DFT results

With r²SCAN, we obtain for interfacial Sn in the Ir(111)/Si<sub>3</sub>N<sub>4</sub>(0001) coincidence interface (beta polymorph of Si<sub>3</sub>N<sub>4</sub>) (site of lowest segregation energy, one solute atom per 1.60 nm², near-coincidence match of 25:3 surface cells, in-plane rotation 30°, misfit accommodated by straining Si<sub>3</sub>N<sub>4</sub> 3.2% and 3.2%) (remark: an idealized interface, with no sites tried inside the Si3N4) a distance from the Sn solute to the nearest Ir atom of 2.64 Å, a distance from the Sn solute to the nearest N atom of 2.96 Å, a distance from the Sn solute to the nearest Si atom of 3.54 Å, a Bader charge of the Sn solute of 1.03 e and a tin solute atomic volume from Voronoi analysis of 17.5 Å3.